First-principles data

1. MgPdAgGa in F-43m, (110) surface, ending in MgPdAgGa over MgPdAgGa: r2SCAN E_surf 0.97 J/m²
2. indium zirconium fluoride In2ZrF6 in C2/m, (110) surface plane, outermost layer In, subsurface F: r2SCAN+rVV10 Δz of surface In (positive away from the slab center) -0.43 Å
3. silver zinc indium telluride AgZnInTe3 in Cm, Pm dopant on an Ag site: r2SCAN+rVV10 with HSE06 band edges (remark: further charges may be stable) zero-phonon line for hole capture in charge state 0 0.62 eV, relaxation energy for hole capture in charge state 0 0.48 eV, mean phonon energy Eph for capture of a hole by the 0 charge state 10 meV, Huang–Rhys factor S (lower bound, hole capture, q = 0) 50.2, classical NMP hole-capture barrier (initial charge state 0) 0.01 eV
4. Cu3VTeS3 in R3m, (11-20) surface, ending in Cu over S, from the bulk band edges: r2SCAN conduction band minimum below the vacuum level 3.65 eV
5. (110)-oriented Mg2GaSbN4 surface in Pmn21, outermost layer GaN, subsurface MgN, from the bulk band edges: r2SCAN E_vac − E_VBM 5.37 eV
6. ZnInPS in R3m, self-trapped hole polaron: r2SCAN (remark: no self-trapped carrier was found) self-trapping energy 0.00 eV
7. zirconium tin selenide Zr3Sn2Se8 in C2/m, Zr self-interstitial: r2SCAN+rVV10 with HSE06 band edges (remark: further charges may be stable) (4+/3+) CTL above the VBM 0.86 eV, (4+/3+) CTL below the CBM 0.03 eV, (3+/2+) CTL above the VBM 0.88 eV, (3+/2+) CTL below the CBM 0.02 eV, (2+/+) CTL above the VBM 0.89 eV, (2+/+) CTL below the CBM 0.01 eV
8. tin tantalum sulfide SnTa3S6 in P63/mcm, (0001) surface plane, outermost layer a half-occupied layer of Sn, subsurface 3 S: r2SCAN Δz of surface Sn (positive away from the slab center) -0.44 Å
9. Rb2PtS2 in Immm, (010) surface, ending in S over Rb2Pt: r2SCAN+rVV10 Δz of surface S (positive away from the slab center) -0.15 Å
10. strontium calcium oxide SrCa5O6 in C2/m, vacancy on the O sublattice, 8j, frac. coords. 0.24 0.33 0.75: r2SCAN with HSE06 band edges (remark: further charges may be stable) (2+/+) CTL above the VBM 2.26 eV, (2+/+) CTL below the CBM 2.94 eV, (+/0) CTL above the VBM 3.98 eV, (+/0) CTL below the CBM 1.21 eV
11. ErTiSi in P4/nmm, (001) surface, ending in Er over Si: r2SCAN (remark: 4f moments left out) on-site magnetic moment μ of the outermost Ti atoms 0.63 μ_B
12. GeNb2Te4 in P21/c, vacancy on the Nb sublattice, 4e site, x = 0.14, y = 0.71, z = 0.75, in the growth limit that most favours the defect: r2SCAN+rVV10 with HSE06 band edges (remark: further charges may be stable) E_form (EF at midgap) 1.06 eV